Computed values

1. CaMgAu2Si [I-4m2], on the lattice of CaMgAu2Al: r2SCAN average nearest-neighbor distance ⟨dNN⟩ 2.766 Å, mean distance between the silicon site and the 8 closest atoms 2.813 Å
2. AlPbO3 [P-31m], on the lattice of AlGeO3: r2SCAN average nearest-neighbor distance ⟨dNN⟩ 1.852 Å, mean distance between the lead site and the 3 closest atoms 1.996 Å
3. hexagonal ZnTe (zinc telluride) [P6_422], +2.25% strain along [0001], no Poisson relaxation: HSE06 average nearest-neighbor distance ⟨dNN⟩ 2.720 Å, smallest first-neighbour distance of zinc 2.720 Å, maximum distance from Zn to its first-shell neighbors 2.720 Å
4. GaAlWO6 [P-31c], on the lattice of InAlWO6: r2SCAN average nearest-neighbor distance ⟨dNN⟩ 1.959 Å, mean distance between the gallium site and the 6 closest atoms 2.120 Å
5. hexagonal CoCN2 (cobalt carbodiimide) [P6_3/mmc], -3% biaxial strain in (0001), no Poisson relaxation: r2SCAN average nearest-neighbor distance ⟨dNN⟩ 1.416 Å, smallest first-neighbour distance of cobalt 1.980 Å, maximum distance from Co to its first-shell neighbors 1.980 Å
6. dolomite CaMgC2O6 [R-3], +1.5% strain along [0001], no Poisson relaxation: r2SCAN average nearest-neighbor distance ⟨dNN⟩ 1.481 Å, smallest first-neighbour distance of oxygen 1.291 Å, maximum distance from O to its first-shell neighbors 1.291 Å
7. tetragonal ZrMo2CN2 [I4mm], with the lattice vectors of ZrNb2CN2: r2SCAN average nearest-neighbor distance ⟨dNN⟩ 2.151 Å, mean distance between the molybdenum site and the 6 closest atoms 2.266 Å
8. trigonal CsCdBiCl6 [P312], with the lattice vectors of TlCdBiCl6: r2SCAN average nearest-neighbor distance ⟨dNN⟩ 2.710 Å, mean distance between the cesium site and the 6 closest atoms 3.330 Å
9. tetragonal CdIn2S4 (cadmium indium sulfide) [I-42m], with the lattice vectors of CdIn2Se4: r2SCAN average nearest-neighbor distance ⟨dNN⟩ 2.532 Å, mean distance between the sulfur site and the 3 closest atoms 2.545 Å
10. cubic ScRhZn4 [F-43m], +2.4% strain along [001], no Poisson relaxation: r2SCAN average nearest-neighbor distance ⟨dNN⟩ 2.604 Å, smallest first-neighbour distance of scandium 2.918 Å, maximum distance from Sc to its first-shell neighbors 3.059 Å
11. Heusler TiFe2Sn [Fm-3m], +3.6% shear strain between [001] and [110]: HSE06 average nearest-neighbor distance ⟨dNN⟩ 2.534 Å, smallest first-neighbour distance of iron 2.530 Å, maximum distance from Fe to its first-shell neighbors 2.636 Å
12. PtAu3 [P4/mmm], on the lattice of NiAu3: r2SCAN average nearest-neighbor distance ⟨dNN⟩ 2.756 Å, mean distance between the platinum site and the 12 closest atoms 2.805 Å
13. orthorhombic TaTiN2 [Pmma], with the lattice vectors of TaMoN2: PBEsol average nearest-neighbor distance ⟨dNN⟩ 2.181 Å, mean distance between the titanium site and the 6 closest atoms 2.184 Å
14. tetragonal CaAu5Zn [I-4m2], with the lattice vectors of SrAu5Zn: PBEsol average nearest-neighbor distance ⟨dNN⟩ 2.790 Å, mean distance between the calcium site and the 12 closest atoms 3.216 Å
15. RbLaPbF6 [P3], on the lattice of CsLaPbF6: r2SCAN average nearest-neighbor distance ⟨dNN⟩ 2.487 Å, mean distance between the rubidium site and the 9 closest atoms 2.960 Å
16. MgAgPdZn [F-43m], on the lattice of MgRhPdZn: r2SCAN average nearest-neighbor distance ⟨dNN⟩ 2.642 Å, mean distance between the silver site and the 8 closest atoms 2.642 Å
17. hexagonal Li10N3Br [P-6m2], +2% biaxial strain in (0001), no Poisson relaxation: HSE06 average nearest-neighbor distance ⟨dNN⟩ 2.051 Å, smallest first-neighbour distance of bromine 2.917 Å, maximum distance from Br to its first-shell neighbors 2.917 Å
18. V3Mo3Sn2 [R32], on the lattice of V3Mo3Ge2: r2SCAN average nearest-neighbor distance ⟨dNN⟩ 2.476 Å, mean distance between the tin site and the 12 closest atoms 2.701 Å
19. orthorhombic Sn3ZnO4 [Amm2], -3% biaxial strain in (001), no Poisson relaxation: HSE06+D3 average nearest-neighbor distance ⟨dNN⟩ 2.066 Å, smallest first-neighbour distance of zinc 1.972 Å, maximum distance from Zn to its first-shell neighbors 2.009 Å
20. rhombohedral Zr2Ir3Cd2 [R-3m], +2.4% strain along [1-100], no Poisson relaxation: r2SCAN average nearest-neighbor distance ⟨dNN⟩ 2.731 Å, smallest first-neighbour distance of iridium 2.664 Å, maximum distance from Ir to its first-shell neighbors 3.159 Å
21. monoclinic Cu2CdSnS2Se2 [C2], +1.5% biaxial strain in (001), no Poisson relaxation: r2SCAN average nearest-neighbor distance ⟨dNN⟩ 2.406 Å, smallest first-neighbour distance of sulfur 2.306 Å, maximum distance from S to its first-shell neighbors 2.584 Å
22. tetragonal ordered In0.8Al0.2Sb [I-4m2], [110]–[001] shear strain: +0.75%: r2SCAN average nearest-neighbor distance ⟨dNN⟩ 2.790 Å, smallest first-neighbour distance of indium 2.824 Å, maximum distance from In to its first-shell neighbors 2.837 Å
23. MgAl3 [Pm-3m], on the lattice of MgGa3: r2SCAN average nearest-neighbor distance ⟨dNN⟩ 2.933 Å, mean distance between the aluminum site and the 12 closest atoms 2.933 Å
24. tetragonal ordered ZnS0.25Se0.75 [I-42m], +2% strain along [001], no Poisson relaxation: r2SCAN average nearest-neighbor distance ⟨dNN⟩ 2.402 Å, smallest first-neighbour distance of selenium 2.461 Å, maximum distance from Se to its first-shell neighbors 2.472 Å